Computed values

PW91 gives rutile HfO2 (remark: doubtful: it includes the strain energy of another functional's geometry) a formation energy of -3.51 eV/atom. In experiments on HfO2 (monoclinic, P21/c), the formation enthalpy is -1144.7 kJ/mol, or -3.9547 eV/atom (298 K).